DFT results

Pt2SSe3, two-dimensional crystal by PBE (remark: doubtful) → electron affinity (EA) 4.6 eV
Br3Cr, two-dimensional crystal, biaxially strained in plane by +1% by r²SCAN+rVV10 (remark: doubtful) → electron affinity (EA) 5.0 eV
Ti2W2MoS10, sheet by optB88-vdW → electron affinity (EA) 6.2 eV
GeSb2Se4, two-dimensional crystal, biaxially strained in plane by +0.75% by rev-vdW-DF2 (remark: doubtful) → electron affinity (EA) 5.9 eV
As2S2Se, two-dimensional crystal, biaxially strained in plane by +2% by PBE → electron affinity (EA) 3.8 eV
PbFI, sheet, +0.75% biaxial strain in its plane by r2SCAN → electron affinity (EA) 4.2 eV
Mo2SSe3, sheet, +2% uniaxial strain in its plane, at right angles to a shortest lattice vector by PBEsol (remark: doubtful) → electron affinity (EA) 3.9 eV
Ga2SeTe, two-dimensional crystal, uniaxial strain of +3% parallel to the shortest primitive vector by PBE (remark: doubtful) → electron affinity (EA) 4.5 eV
MoSe2, two-dimensional crystal, uniaxial strain εyy = -2.4%, y in-plane and ⊥ shortest lattice vector by HSE03 → electron affinity (EA) 3.6 eV
InTe, two-dimensional crystal, constrained to the InSe lattice by PBE → electron affinity (EA) 3.4 eV
InSbSeTe2, two-dimensional crystal, biaxially strained in plane by +0.5% by HSEsol (remark: doubtful) → electron affinity (EA) 4.9 eV
BrMoTe4, two-dimensional crystal, uniaxial strain of +2% in the sheet plane, transverse to the shortest primitive vector, no Poisson relaxation by PBEsol → electron affinity (EA) 4.0 eV
HfSe2, sheet, +1% biaxial strain in its plane by BLYP → electron affinity (EA) 5.2 eV
OPb, two-dimensional crystal by LDA → electron affinity (EA) 2.4 eV
BrISr, two-dimensional crystal by HSE06@PBE (remark: doubtful) → electron affinity (EA) 1.8 eV
GeSe, two-dimensional crystal, biaxially strained in plane by -1% by PBEsol → electron affinity (EA) 3.4 eV
GePt3Se4, two-dimensional crystal by PBE (remark: doubtful) → electron affinity (EA) 5.2 eV
SSeZr, two-dimensional crystal, constrained to the PtSSe lattice by HSEsol (remark: doubtful) → electron affinity (EA) 5.1 eV
Bi2GeSe2Te2, two-dimensional crystal by rev-vdW-DF2 → electron affinity (EA) 5.1 eV
GeBiSbTe4, sheet, +3% uniaxial strain along a shortest lattice vector by HSE06 (remark: doubtful) → electron affinity (EA) 4.4 eV
MoS2, sheet by r2SCAN → electron affinity (EA) 4.4 eV
CrOCl, sheet by PBEsol → electron affinity (EA) 4.9 eV
Bi2Te3, two-dimensional crystal by PW91 → electron affinity (EA) 4.4 eV
SSe3W2, two-dimensional crystal, uniaxial strain of +1.6% in the sheet plane, transverse to the shortest primitive vector, no Poisson relaxation by PBEsol (remark: doubtful) → electron affinity (EA) 3.8 eV